compound  symmetry  method  result
BaRh3Ge6  #63  r²SCAN  electrons per atom (filled shells, Ge 4p) 2.6; band centre from the Fermi level (filled shells, Ge 4p) -3.49 eV
Ba3Mg2Sb4  C2/m  r2SCAN+rVV10  mean Bader charge (Ba) 1.31 e; mean Bader charge (Mg) 1.51 e; mean Bader charge (Sb) -1.74 e
Ra2EuWO6  #225  r2SCAN+U  mean spins with what they induce (Eu) 6.99 μB
Zr2ZnSi2  #12  r²SCAN  electrons per atom (filled shells, Zr 4d) 3.3; band centre from the Fermi level (filled shells, Zr 4d) -2.36 eV; electrons per atom (filled shells, Zn 3d) 9.9; band centre from the Fermi level (filled shells, Zn 3d) -8.21 eV; electrons per atom (filled shells, Si 3p) 3.2; band centre from the Fermi level (filled shells, Si 3p) -3.80 eV